When Mn3In3SnSbO12 [R3] is calculated with r2SCAN+U, the net magnetic moment μ is 0.00 μB per atom.

When CaYGaGeO6(001) surface [P2_1] is calculated with r2SCAN+rVV10, the specific surface energy is 1.61 J m⁻².

When a neutral nitrogen vacancy defect (VN) in ScTiN [F-43m] (at the N-rich extreme) is calculated with r²SCAN, the defect formation energy is 5.14 eV.

We ran r2SCAN+rVV10 on Tl4AlBr3Cl4(11-20) surface [P6_3] and found that its specific surface energy is 0.17 J m⁻².